RPBE run on a single Ti adatom on Ni(111) finished: shortest interatomic distance to Ni at the top of the lowest hopping barrier = 2.17 Å, transition-state height above the clean surface's topmost atom, for the lowest-barrier hop = 1.65 Å, QTAIM (Bader) charge at the saddle point of the lowest-barrier hop = 1.05 e, Hirshfeld spin moment (absolute value) of the diffusing adatom at the top of the lowest hopping barrier = 0.50 μ_B
DFT (PBEsol) run on one ruthenium adatom on a 1×1 commensurate nickel overlayer two atomic layers thick on Cu(111) (remark: the added element's arrangement is assumed) finished: closest Ni separation at the energetically most favourable adsorption site = 2.28 Å, adsorption height at the most stable site, measured from the clean surface's topmost atom = 1.63 Å, Bader charge at the most stable site = 0.04 e, Hirshfeld spin moment (absolute value) of the adsorbed atom at its global-minimum adsorption site = 2.15 μ_B, E_hcp − E_fcc = -0.094 eV